Calculated properties

galena (PbS), (110) face, 10.4 Å slab | PBEsol (remark: doubtful) | workfunction 4.3 eV [observed: PbS (Fm-3m): work function = 4.8 eV]
L11 CuPt, (101̄0) face, 4.7 Å slab | BLYP | density of states N(E) averaged over approximately E_F ± 0.2 eV 0.821 states/eV per atom
CdZnCa₂O₄ in No. 111 | PBE | atomic volume 16 Å^3/atom
Hf2ZrTi3H6 in Pm | revPBE (remark: doubtful: it includes the strain energy of another functional's geometry) | enthalpy of mixing ΔH_mix from the Pm end members ZrTiH₂ and HfTiH₂ 1.548 meV atom⁻¹